According to HSE06+D3, C₁₄H₁₄Cl₂HgN₂O in P-1, triclinic has a distance from N to its farthest first-shell neighbor of 1.402 Å. According to mBEEF, CoNi₃Cu₂ in P3m1, trigonal (+2.4% [11-20] uniaxial strain) has a N(E) within ~0.2 eV of E_F of 0.840 states/eV per atom, a spin polarization near the Fermi level of -64.65 % and a largest local spin magnetic moment μ_spin of 1.897 μB. At the HSE level, ordered YTa₀.₅Nb₀.₅Pb in P-4m2, tetragonal shows an E_f of -0.32 eV per atom. At the rev-vdW-DF2 level, SiH₃F₂NOS in P-1, triclinic (under 0.5 GPa pressure) (remark: doubtful) shows a directional harmonic mean hole mass ⟨1/m_h*⟩⁻¹ of 3.534 mₑ. At the GGA-PBEsol level, Sr2In6Cd in P-3m1 shows a volume of 27.1 Å³/atom. At the PET-OMat-S (machine-learned potential) level, Mg₂ZnCoF₈ in P-1, triclinic shows a volume of 11.8 Å³/atom. At the r²SCAN level, RuPd₃Co₂ in P3m1, trigonal shows a volume of 13.6 Å³/atom. At the B1WC level, Ga2AlN2P in Imm2 (+1% biaxial strain in the (010) plane, other dimensions held) shows an optical absorption threshold at 10 per micron of 3.771 eV, a reflectance R at λ = 589 nm of 20.73 %, a refractive index at 589 nm of 2.672, a k at 589 nm of 0.022, a refractive index at 193 nm of 2.829 and a k at 193 nm of 1.857. At the rVV10 level, V2MoSe4Te2 in P3m1 shows a largest local spin magnetic moment μ_spin of 0.974 μB. At the GGA-PBEsol level, Fe₂Co₃PtNi₂ in Cmmm, orthorhombic shows a calculated VBM–CBM gap of 0.00 eV. At the GGA-PBEsol level, Zr₂AuNiCu₂In₂ in P-4m2, tetragonal shows a N(E) within ~0.2 eV of E_F of 0.234 states/eV per atom. At the GGA-PBEsol level, Li₄MnVAs₃O₁₂ in P1, triclinic shows an incompressibility of 75 GPa.